Calculated properties

We ran DFT-r2SCAN on Cd substituting for Nb in NbS in P3m1 (1 in 18) and found that its density of states within about 0.4 eV of the Fermi level is 0.582 states/eV per atom.
We ran LAK on lithium barium platinum oxide (LiBa2PtO6) in Fm-3m, No. 225 and found that its density of states within about 0.4 eV of the Fermi level is 0.710 states/eV per atom.
When a B_C center (next to 2 Ta, 1 W and 3 Zr) in zirconium tantalum tungsten carbide (Zr3Ta2WC6) in P1, No. 1 (1 in 18) is calculated with DFT-PBEsol, the density of states within about 0.4 eV of the Fermi level is 0.307 states/eV per atom.
We ran DFT-HSE06 on a Ga_Si center in GeSiCSn in Pmc2_1, No. 26 (1 in 8) and found that its density of states within about 0.4 eV of the Fermi level is 0.068 states/eV per atom.
We ran DFT (LDA) on the Rh-Al compound Rh2Al3 in P-3m1, No. 164 and found that its density of states within about 0.4 eV of the Fermi level is 0.513 states/eV per atom.
When a Mn_Hf center (14-fold site) in hafnium gallium carbide (Hf3GaC) in Cmcm, No. 63 (16.7% Mn) is calculated with DFT-HSE06, the density of states within about 0.4 eV of the Fermi level is 0.384 states/eV per atom, the spin polarisation near the Fermi level is -14.29 %, the net spin moment of the cell is 2.744 μB and the largest spin moment on one atom is 3.454 μB.
When Lu substituting for La (10-fold site) in La3Pt2 in R-3 (1 in 18) is calculated with DFT-PBEsol, the density of states within about 0.4 eV of the Fermi level is 0.949 states/eV per atom.
When a V_Cu× center in Ba-Sr-Cu compound BaSr2Cu in R3m, No. 160 (28-atom cell) is calculated with DFT-r2SCAN, the density of states within about 0.4 eV of the Fermi level is 1.040 states/eV per atom.